a-InGaZnO₄ (cooling rate 3 K/ps), O atom (bonded to 2 Ga and 1 Zn; 3.12 Å from the defect) at an O vacancy (charge 0; the missing O was bonded to 3 In and 1 Zn; nearest metals Zn at 1.7 Å, In at 1.8 Å, In at 2.6 Å, In at 3.1 Å and In at 3.3 Å) by DFT (r2SCAN) (remark: not checked against measurements; a learned potential made the glass; with the core hole its sign may differ) -> initial-state O 1s core-level binding energy shift relative to the O average in the defect-free film 0.04 eV, ΔEB(O 1s, initial state) with respect to the same site in the defect-free cell 0.01 eV